Calculated properties

At the optB86b-vdW on r²SCAN geometries level, interstitial Ag diffusion in hafnium (Hf) [P63/mmc] (remark: not checked against measurements) shows a highest saddle-point energy along the Ag diffusion path relative to bulk Ag of 3.60 eV.

According to PBEsol on r²SCAN geometries, Fe migration by the interstitial mechanism in ZrB2 [P6/mmm] (remark: not checked against measurements; may not be converged with the cell's size) has a highest saddle-point energy along the Fe diffusion path relative to bulk Fe of 8.20 eV.

At the optB86b-vdW on r²SCAN geometries level, Co migration by the interstitial mechanism in MoSi2 [I4/mmm] (remark: not checked against measurements; may not be converged with the cell's size) shows a highest saddle-point energy along the Co diffusion path relative to bulk Co of 5.22 eV.

According to RPBE on r²SCAN geometries, interstitial Ir diffusion in tantalum (Ta) [Im-3m] (remark: not checked against measurements) has a highest saddle-point energy along the Ir diffusion path relative to bulk Ir of 2.65 eV.

According to optB86b-vdW on r²SCAN geometries, Ge migration by the interstitial mechanism in TiB2 [P6/mmm] (remark: not checked against measurements; may not be converged with the cell's size) has a highest saddle-point energy along the Ge diffusion path relative to bulk Ge of 13.01 eV.

At the RPBE on r²SCAN geometries level, Ru migration by the interstitial mechanism in Ti [P63/mmc] (remark: not checked against measurements) shows a highest saddle-point energy along the Ru diffusion path relative to bulk Ru of 1.27 eV.